DFT results

Compound  Symmetry  Method  Mean bond length between the Cu site and its 12 nearest neighbours [Å]
CuCo4Ni3  C2/m, no. 12  r2SCAN  2.489